First-principles data

boron subphosphide in R-3m, neutral P vacancy defect, P-rich limit, 28-atom supercell; DFT (r2SCAN); ΔEf 6.62 eV
Al2GaSb3 in P3m1, neutral Ga vacancy defect, 24-atom cell, chemical potentials of the pure elements; r2SCAN+D3(BJ) (remark: doubtful: it includes the strain energy of another functional's geometry); ΔEf 2.62 eV
ordered Sn0.125Si0.875 in Pmm2, neutral Si vacancy defect (site 3 of 5), Si-rich limit, 32-atom supercell; AM05 (remark: doubtful: it includes the strain energy of another functional's geometry); ΔEf 3.77 eV
ordered KTa0.5Nb0.5O3 in P4mm, neutral O vacancy defect (next to 1 Ta), 30-atom cell, chemical potentials of the pure elements; DFT (PBE); ΔEf 5.63 eV
AlB2-type yttrium diboride in P6/mmm, neutral B vacancy defect, Y-rich limit, 24-atom supercell; MACE-MPA-0 (machine-learned potential); ΔEf 1.46 eV
CuPt-ordered In0.5Ga0.5As in R3m, neutral In vacancy defect, 28-atom cell, chemical potentials of the pure elements; PBE+D3 (remark: doubtful: it includes the strain energy of another functional's geometry); ΔEf 2.61 eV
δ3-molybdenum mononitride, neutral Mo vacancy defect (site 1 of 2), Mo-rich limit, 32-atom supercell; DFT (PBEsol); ΔEf 1.41 eV
Cu6S5Se in P3m1, neutral S vacancy defect (site 1 of 5), 36-atom cell, chemical potentials of the pure elements; DFT (PBE); ΔEf 1.35 eV
MgZn4Te5 in Cm, neutral Zn vacancy (site 1 of 4), 30-atom cell, from the pure elements; PBE+D3 (remark: doubtful: it includes the strain energy of another functional's geometry); ΔEf 1.90 eV
Lu3GaO6 in R-3, neutral Ga vacancy (site 2 of 2), 40-atom cell, from the pure elements; DFT (PBEsol); ΔEf 9.10 eV
As5In6P in P3m1, neutral In vacancy defect (site 1 of 6), 36-atom cell, chemical potentials of the pure elements; DFT-LDA; ΔEf 3.94 eV
ordered Zn0.75Cd0.25As2 in C222, neutral As vacancy defect (next to 2 As, 1 Cd and 1 Zn), 24-atom cell, chemical potentials of the pure elements; PET-OMat-S (machine-learned potential); ΔEf 0.77 eV
CNb2O2Se in P21, neutral Nb vacancy defect (next to 1 C and 3 O), 24-atom cell, chemical potentials of the pure elements; DFT (PBEsol); ΔEf 4.44 eV
CN2Nb2Ta in P3m1, neutral Ta antisite on the Nb site (next to 6 N), 24-atom cell, chemical potentials of the pure elements; DFT (PBEsol); ΔEf 0.03 eV
ordered Sn0.5Ge1.5SiN4 in Pm, neutral Sn antisite on the Ge site (site 3 of 3), 28-atom cell, chemical potentials of the pure elements; DFT (r2SCAN) (remark: doubtful: it includes the strain energy of another functional's geometry); ΔEf 1.53 eV
ZrTiS2Se2 in P3m1, neutral S vacancy (next to 3 Zr), under -3% of biaxial strain in the (0001) plane, 24-atom cell, from the pure elements; DFT-LDA (remark: doubtful: it includes the strain energy of another functional's geometry); ΔEf 3.37 eV
CdMgO6Zn4 in P3m1, neutral Mg antisite on the Zn site (site 4 of 4), 36-atom cell, chemical potentials of the pure elements; DFT (PBE) (remark: doubtful: it includes the strain energy of another functional's geometry); ΔEf -2.42 eV
CoFe2Ni5 in Pmmm, neutral Fe antisite on the Co site, 32-atom cell, chemical potentials of the pure elements; DFT (PBE); ΔEf 0.06 eV
InGaAl2N4 in Cm, neutral Ga interstitial, 32-atom cell, from the pure elements; MACE-MPA-0 (machine-learned potential); ΔEf 5.66 eV
CGe3 in P3m1, neutral C vacancy defect, Ge-rich limit, 36-atom supercell; PBE+D3 (remark: doubtful: it includes the strain energy of another functional's geometry); ΔEf -0.72 eV
lithium nitridoferrate(III) in C2/c, neutral Li antisite on the Fe site, 24-atom cell, chemical potentials of the pure elements; MACE-MPA-0 (machine-learned potential); ΔEf -0.46 eV
cubic gallium(III) antimonide, neutral Sb vacancy defect, Sb-rich limit, 32-atom supercell; MACE-MPA-0 (machine-learned potential); ΔEf 2.38 eV
ordered Hf0.5Zr0.5SiO4 in I-4m2, neutral Si vacancy defect (site 1 of 2), 36-atom cell, chemical potentials of the pure elements; DFT (PBE) (remark: doubtful: it includes the strain energy of another functional's geometry); ΔEf 14.29 eV
ordered Si0.5Ge0.5 in Cm, neutral Si vacancy defect (site 2 of 6), Ge-rich limit, 36-atom supercell; DFT (PBE); ΔEf 2.76 eV